HSE06 ΔSCF on r²SCAN+rVV10 geometries run on hydroxylated α-cristobalite SiO2(101) (single silanols, 4.9 OH/nm²), Hf atom (in C6H15HfN2; bonded to 2 N and C, and to 2 O of the surface) of the adsorbed product of the step O-Hf(NEtMe)3* → O-Hf(NEtMe)(NMeCHMe)* + HNEtMe (earlier: Hf(NEtMe)4 binds at O-H and loses NEtMe as HNEtMe), coverage 0.61 per nm² (remark: its lab check passed, but had no case like this; its calibration, in a metal, may not carry over; the product may have lower forms; less sure for a transition metal in a compound) finished: Hf 4f7/2 XPS peak position on a binding-energy scale zeroed at the adsorbate-free surface's vacuum level and calibrated with one measured line = 20.83 eV
scalar-relativistic r²SCAN run on free pair of neutral hydrogen and iridium atoms, lowest electronic state found, spin-unrestricted finished: expectation value of the total spin-squared operator S² at r = 0.7 Å = 1.00, expectation value of the total spin-squared operator S² at r = 0.8 Å = 1.00, expectation value of the total spin-squared operator S² at r = 0.9 Å = 2.00, expectation value of the total spin-squared operator S² at r = 1 Å = 2.00, expectation value of the total spin-squared operator S² at r = 1.1 Å = 2.00, expectation value of the total spin-squared operator S² at r = 1.2 Å = 2.00
r²SCAN+rVV10 run on TiN(111), with a full layer of O in the places of the next N, and H on one O in three, carrying the product of O-H* + RuO4 → O* and (RuO4·H)*, reaction RuO3(OH)* + H2 → RuHO3* + H2O, 0.93 nm² cell (remark: the reference surface relaxed to a lower form) finished: dTS(H–O) of the bond formed in the reaction = 1.52 Å, dTS(Ru–H) of the bond formed in the reaction = 1.66 Å, H-H distance at the transition state, for a bond that the reaction breaks = 0.98 Å, dTS(Ru–O) of the bond cleaved in the reaction = 2.02 Å, lower limit of the transition-state imaginary frequency = 828 cm^-1, zero-point correction to the TS energy referenced to the separated reactants = 0.13 eV
BEEF-vdW on rev-vdW-DF2 geometries run on clean monoclinic ZrO2(-111), ordered monolayer of the thiol C2H6S (R-SH → RS* + H*, R = ethyl, H* on a surface anion), 4.51 molecules per nm², 2 per cell (remark: this kind of calculation missed its lab check; such changes were mostly too negative; protons moved, so the layer isn't quite the equation's product) finished: work function shift relative to the uncoated surface, from the vacuum potential step in the absence of band bending = -1.35 eV
r²SCAN-D4//PBE0-D3(BJ) run on gas-phase reaction HfCp2Me2 + HF → HfCpMe2F + CpH (remark: not checked against measurements) finished: heat of reaction at 298 K (ΔH, negative if exothermic) = -38.9 kJ mol⁻¹
LAK on r²SCAN geometries run on amorphous InGaZnO4 of low density (4.75 g/cm³), Ga atom (neighbours O at 1.81, 1.83 and 1.91 Å; H at 1.64 Å; nearest metal In at 3.14 Å; 1.64 Å from the defect) at an O vacancy holding two H (charge +2; as one H on metal and a hydroxyl; the missing O was bonded to 2 In and 1 Ga; nearest metals Ga at 1.7 Å, In at 2.0 Å, In at 2.4 Å, Ga at 3.3 Å and Zn at 3.8 Å) (remark: such values missed their lab check; a learned potential made the glass) finished: ⁷¹Ga quadrupole coupling constant (C_Q) = 20.7 MHz, EFG asymmetry parameter η = 0.52
LDA on r²SCAN geometries run on indium phosphide [F-43m], slip by 1/2[1-10] on (111), in the shuffle set, with 2×10²⁰ free electrons per cm³ (remark: not checked against measurements) finished: unstable stacking-fault energy, also relaxed sideways = 771 mJ/m²
transition-state theory on HSE06-D3(BJ)//r²SCAN+rVV10 run on non-crystalline Al2O3 with 7.2 surface OH groups per square nanometer, dicarbonyl(methylcyclopentadienyl)(nitrosyl)molybdenum adsorbed on a full inhibitor layer of bis(dimethylamino)dimethylsilane (bound by SiMe2(NMe2)2 + H* → SiC4H12N* + C2H7N; 1.8 per nm²), less one molecule per cell,, 1.11 nm² cell, gas at 10 Pa (remark: not checked against measurements; one patch of a glass that a learned potential made; the slab has a lower form; with estimated vibrations) finished: log10 θeq of the intact molecule at 250 °C, neglecting reactions = -5.0
HISS run on vacant oxygen site to which H and F have been added near the boundary between an amorphous SiO2 film and the underlying amorphous InGaZnO4 (model #2), 6.6 Å into the amorphous InGaZnO4 from interface 1 (remark: one site in one model; shallow levels aren't counted) finished: equilibrium charge state for EF = E_VBM of a-InGaZnO4 = 2 e, equilibrium charge state at EF = EC in a-InGaZnO4 = 0.00 e
HSE06-D3(BJ)//r²SCAN+rVV10 with a ωB97M-V cluster correction run on Si(100)-(2×1), with one F on each dimer atom, etch step (*Ge)(*Si)SiF2 → the surface without it + SiF2(g) (SiF2 leaving; once the site has reacted with 1 F2; Ge in place of one of the site's Si neighbours), 1.18 nm² cell (remark: not checked against measurements) finished: ΔE_rxn before desorption of the products = 2.53 eV
B2GP-PLYP-D3(BJ)//ωB97X-D3(BJ) run on the gas-phase dissociative electron attachment e⁻ + TaI5 → TaI4 + I⁻ (remark: not checked against measurements) finished: thermochemical onset at 0 K = -0.65 eV
PBEsol ΔSCF on r²SCAN+rVV10 geometries run on pristine aluminum (111) substrate, Mo atom (in Cl4Mo; bonded to 4 Cl, and to 4 Al of the surface) of the adsorbed product of the step MoCl5 → MoCl4* + Cl*, coverage 0.91 per nm² (remark: not checked against measurements; the product may have lower forms; about the mean of a spin-split line; less sure for a transition metal in a compound) finished: Mo 3d5/2 core-level shift vs. Mo bonded to 6 C in gaseous molybdenum hexacarbonyl (adsorbate-free surface work function added) = -2.96 eV
ωB97X-D3(BJ) run on gaseous AlF(NH2), name: amidofluoroaluminium finished: Hirshfeld atomic charge of Al = 0.49 e, Hirshfeld atomic charge of F = -0.31 e, Hirshfeld charge on the NH2 ligand = -0.17 e, Hirshfeld spin density on Al = 0.86, Hirshfeld spin density on F = 0.05, spin population of the amido fragment from Hirshfeld analysis = 0.09
DD-RSH-CAM run on wurtzite CdSe [P63mc], P on Se's site (remark: a lower state may be missing; a charge may not be stable; this method missed its lab check on levels) finished: emission FWHM at 300 K for electron capture in charge state 0 = 0.34 eV
RPBE//rev-vdW-DF2 run on AlClF2 adspecies on the Al termination of Al3Ti(110) (remark: the same calculation in rev-vdW-DF2 missed its lab check) finished: ΔE_ads (negative for stable adsorption) = -1.52 eV, formation energy w.r.t. Al(s) + HCl(g) + HF(g) + H2(g) = -4.83 eV
CCSD(T)//ωB97X-D3(BJ) run on the gas-phase dissociation SiMe(vinyl) → SiMe + C2H3 (remark: not checked against measurements) finished: energy required to break the bond at T = 0 K = 3.63 eV
PBEsol on r²SCAN geometries run on gallium nitride [F-43m], inclusion of four hexagonally stacked layers on (111), both faces together finished: electron potential energy discontinuity at the fault, positive if higher on the cation-face side = 0.331 eV
r2SCAN run on wurtzite GaN with Sc on 8.33% of the cation sites, (0001) film at +1% biaxial strain, one quasi-random Ga44Sc4N48 cell, uniform polarization reversal through the layered hexagonal structure finished: half of the polarisation reversal 2P_s along the c-axis = 125.8 μC/cm2
transition-state theory on r²SCAN+rVV10 run on non-crystalline HfO2 with 6.7 surface OH groups per square nanometer, reaction HfCpCl3 → Hf(C5H5)Cl2* + Cl* (HfCpCl3 = trichloro(cyclopentadienyl)hafnium), 1.19 nm² cell, gas at 10 Pa (remark: this method missed its lab check on sticking probabilities; one patch of a glass that a learned potential made) finished: lg(A/s⁻¹) for the forward reaction of the adsorbed reactant, T = 250 °C = 12.5, log k (base 10, k in s⁻¹) for the surface reaction from the adsorbed state at 250 °C = 6.1
r²SCAN-D4//ωB97X-D3(BJ) run on electron-attachment-induced cleavage of vapor-phase MoF3Cl3 into neutral MoF2Cl3 and the atomic fluorine anion (remark: not checked against measurements) finished: thermochemical onset at 0 K = 0.18 eV
PBEsol (partly with r²SCAN force constants) + T-matrix and Boltzmann transport run on magnesium oxide [Fm-3m], Ni interstitial defect, neutral, 1e20 defects/cm³ (remark: the same calculation in r2SCAN missed its lab check; rough, as an atom is too loosely held to be harmonic) finished: avg. phonon-defect relaxation rate 1/τ_def (f = 2 THz) = 49 ns⁻¹, avg. phonon-defect relaxation rate 1/τ_def (f = 3 THz) = 250 ns⁻¹, avg. phonon-defect relaxation rate 1/τ_def (f = 4 THz) = 350 ns⁻¹, avg. phonon-defect relaxation rate 1/τ_def (f = 6 THz) = 210 ns⁻¹, avg. phonon-defect relaxation rate 1/τ_def (f = 8 THz) = 200 ns⁻¹, avg. phonon-defect relaxation rate 1/τ_def (f = 12 THz) = 270 ns⁻¹
r²SCAN+rVV10 run on (11-20) slab in vacuum with 10 cation layers cleaved from bulk wurtzite ZnO (space group P6_3mc), with 3 H2O taken up on each face per 29 Å² cell (remark: not checked against measurements; some molecules are loosely bound and turn easily; sensitive to the arrangement of H; the k-mesh can miss a band edge) finished: average bulk-based EA of the two surfaces = 4.20 eV
RPBE ΔSCF on r²SCAN+rVV10 geometries run on pristine ruthenium (0001) substrate, C atom (in C14H16Ru; bonded to 3 C and Ru; one of 2 alike) of reacted Ru(EtCp)2 (split into C14H16Ru (on Ru) and 2 × H (on Ru)), coverage 0.99 per nm² (remark: its lab check passed, but had no case like this; other products may be lower; the hole is probably overscreened in this small cell) finished: C 1s BE (vs. EF, one-point calibration to experiment) = 285.05 eV
r²SCAN with a full core hole run on a-In–Ga–Zn–O with cation ratio In:Ga:Zn = 4:2:3, O atom (neighbours Ga at 1.82 Å (which has 4 O), In at 2.06 Å (5 O), In at 2.15 Å (5 O)), defect-free, quenched sample 4, 1 eV broadening, energy scale calibrated to ZnO's measured peak (remark: not checked against measurements; a learned potential made the glass) finished: O K-edge absorption cross section at the 1st of 3 peaks = 0.84 Mb, O K-edge absorption cross section at the 2nd of 3 peaks = 0.72 Mb, oxygen K-edge X-ray absorption cross section at peak 3 of 3 = 0.58 Mb
r²SCAN-D4//ωB97X-D3(BJ) run on gaseous CrOCl2, name: dichlorooxochromium (remark: not checked against measurements) finished: VIE = 10.19 eV, IP_ad = 10.04 eV, EA_vert = 2.15 eV, adiabatic electron affinity = 2.60 eV, vertical detachment energy (VDE) of the anion = 2.92 eV
rev-vdW-DF2 run on Ru(tmm)(CO) adsorbed on Al-terminated RuAl(100), tmm: trimethylenemethane finished: d(Ru_ads–Al_surf), shortest = 2.52 Å, shortest adsorbate-surface Ru-Ru bond length = 3.01 Å, d(C_ads–Al_surf), shortest = 2.32 Å, longest Ru-C bond length in the adsorbate = 2.43 Å, length of the longest C-C bond within the adsorbed species = 1.46 Å, d(C–O) in the adsorbate = 1.18 Å
ωB97M-V/SMD//B3LYP-D4 run on the third intermediate in the aqueous cleavage of the Si-N bond of Si(NH2)F2-NH2 (a cluster model of silicon nitride) by HF2⁻, 3 further explicit waters, etchant at 1 mol/L, associative path; at this point: adduct finished: Wiberg bond index of the Si–N bond to the leaving group = 0.41, net atomic charge of the silicon centre from intrinsic atomic orbitals = 1.94 e, IAO partial charge of the leaving nitrogen atom = -0.76 e
LAK on r²SCAN geometries run on a-In–Ga–Zn–O with cation ratio In:Ga:Zn = 3:1:2, O atom (bonded to 1 In, 1 Ga and 1 Zn; 2.60 Å from the defect) at interstitial H (charge -1; as H on metal; nearest metals Zn at 1.6 Å, Zn at 1.7 Å, Ga at 3.1 Å, In at 3.3 Å and In at 3.3 Å) (remark: such values missed their lab check; a learned potential made the glass; usually not the lowest form at this charge) finished: C_Q(¹⁷O) = 4.26 MHz
transition-state theory on optB88-vdW//r²SCAN+rVV10 run on amorphous Si3N4 with 4.3×10¹⁴ cm⁻² NH2 and 4.3×10¹⁴ cm⁻² NH, H2O adsorbed on a full inhibitor layer of CF3COOH (bound by CF3COOH + NH2* → C2O2F3* + NH3; 3.4 per nm²), 1.16 nm² cell, gas at 10 Pa (remark: r2SCAN+rVV10 missed its lab check on layers' densities and losses; one patch of a glass that a learned potential made; the slab has a lower form) finished: log10 θeq of the intact molecule at 250 °C, neglecting reactions = -5.4
TASK on r²SCAN geometries run on R3m InGaZnO4 with Al substituted for 6.25% of the In atoms (7.7×10²⁰ cm⁻³), crystal with Ga and Zn in separate layers, periodic array of neutral dopants, at the undoped r2SCAN lattice, no spin-orbit coupling (remark: not checked against measurements) finished: doping-induced valence band edge shift (aligned at the host cores) = 0.006 eV, spectral weight PKm(k) of the valence band edge state = 98 %, percentage contribution of aluminum to the valence band maximum (VBM) = 0.0 %, change in CBM energy due to doping, with the host atom cores as reference = 0.007 eV, unfolded weight at the conduction band edge Ec = 100 %, proportion of the CBM wavefunction residing on Al = 0.4 %
CCSD(T) with measured sublimation enthalpies and rev-vdW-DF2's formation energy of the solid run on reaction Ti(N(CH3)2)2Cl2(g) + 2 SiCl4(g) + 4 H2(g) → TiSi2(s) + 2 CH3NCH2(g) + 10 HCl(g) finished: ΔrH(298 K) = 9.65 eV
PBEsol run on cobalt [P6_3/mmc], cleavage through a sheet of V on Co sites in the (0001) plane, 4.78 V per nm² or 1 per 4 primitive cells of the plane, neutral cell, cut between atomic planes 1.98 Å apart finished: unrelaxed E_sep (opening δ = 2.2 Å) = 4.923 J/m^2, ideal work of separation (rigid, fully separated) = 5.326 J/m^2